Simulation summary

DFT-PBEsol run on Fe2CoNi in Cm, neutral Fe-on-Ni antisite, 36-atom cell finished: density of states within about 0.4 eV of the Fermi level = 1.375 states/eV per atom, spin polarisation near the Fermi level = -20.16 %, largest spin moment on one atom = 2.643 μB
DFT-PBEsol run on Ba2Te2SeS3 in Amm2, No. 38 finished: density of states within about 0.4 eV of the Fermi level = 0.197 states/eV per atom, energy of mixing from BaTeSe2 and BaTeS2 in the P4mm structure = 6.313 meV/atom
DFT (r2SCAN) run on Rh2Ir3Pt3 in C222, No. 21 finished: density of states within about 0.4 eV of the Fermi level = 1.215 states/eV per atom, shear modulus (Hill average) = 156.2 GPa, Young's modulus (Hill average) = 402.2 GPa, energy of mixing from RhPt3 and RhIr3 in the I4/mmm structure = 34.49 meV/atom, Poisson's ratio (Hill average) = 0.287, longitudinal speed of sound in a polycrystal = 5.162 km/s
BEEF-vdW run on AgCuAl3 in P-3m1, No. 164 finished: density of states within about 0.4 eV of the Fermi level = 0.295 states/eV per atom